[DFT (r2SCAN)] Ru (space group P63/mmc), interstitial-substitutional H-S pair (S on the Ru site), 96-site supercell, 2.42 Å apart, sharing no host neighbours, H beside 5 Ru: S off-site displacement = 0.58 Å